orthorhombic BaZn2O3 in Cmc21; r2SCAN meta-GGA; density 5.87 g/cm³; energy above competing phases 8 meV/atom; cohesive energy 4.30 eV/atom
rhombohedral ZnSnF6 in R-3; r2SCAN meta-GGA; energy of formation -2.69 eV/atom
tetragonal Cs2MgF4 in I4/mmm; r2SCAN meta-GGA; volume 18.4 Å³/atom
CdTe containing 10^17.75 Ag atoms/cm³, grown at 1000 °C and anion richness 0.2 (0 = anion-poor, 1 = anion-rich); our DFT code (r2SCAN); log10 of the holes per cm³ 17.80; acceptor level 0.0701 eV; log10 of the solubility per cm³ 19.21; supersaturation -0.503 eV
diamond NV⁻ (cap Si+Si); r2SCAN with broken-symmetry determinants; zero-spin state above the triplet 0.15 eV
trigonal Zn3In2S6 in P3m1; r2SCAN meta-GGA; net moment 0.00 μB/atom
B2SeS in P2/m, (001) surface; r2SCAN+rVV10; semilocal ionisation energy 5.13 eV; semilocal electron affinity 3.15 eV
NV⁻ in 3C-SiC with back Ge at (+0.5, +0.5, 0)% strain; VASP (PBE); zero-field splitting D 1600 MHz; contact coupling a of ¹³C at C1 49.3 MHz; dipolar coupling b of ¹³C at C1 22.7 MHz
orthorhombic CsBa2Au3 in Cmcm; DFT (PBE); volume 37.0 Å³/atom
germanium in silicon (001) strained by +1% and exposed to tellurium at Δμ = −0.3 eV; VASP (PBE); surface energy 0.410 J/m²; distance to a phase boundary 0.80 eV; segregation energy -0.0251 eV
SiC: 4H-SiC with 2 C and 1 O added, and 1 Si removed, structure ca16c4; our DFT code (PBEsol); energy from the start -4.06 eV
ZnTe containing 10^20.1 As atoms/cm³, grown at 1000 °C and anion richness 0.2 (0 = anion-poor, 1 = anion-rich); VASP (PBEsol with hybrid band edges); log10 of the holes per cm³ 19.93; acceptor level 0.0495 eV; log10 of the compensating charge per cm³ 19.56; supersaturation 0.239 eV